Calculated properties

formula & space group & case & method & remark & result \\
\hline
Sc & P63/mmc & cleavage on the (01-12) plane, cut between atomic planes 1.29 Å apart & r²SCAN & a lower, probably false magnetic state was set aside & normal traction T$_n$ at rigid opening δ = 1.05 Å 11.5 GPa; normal traction T$_n$ at rigid opening δ = 1.4 Å 10.8 GPa; normal traction T$_n$ at rigid opening δ = 1.9 Å 8.40 GPa; normal traction T$_n$ at rigid opening δ = 2.6 Å 5.16 GPa; normal traction T$_n$ at rigid opening δ = 3.6 Å 2.09 GPa \\
gallium arsenide (GaAs) & - & $\mathrm{Pd_{Ga}}$, net spin 3 μB at charge 0 and 2 μB at charge -1 & r²SCAN & the spin is unsure; such barriers missed their lab check, and real ones can be far lower & Marcus electron-capture barrier, q = 0 0.33 eV; Marcus-theory energy barrier to hole capture, initial charge -1 0.18 eV \\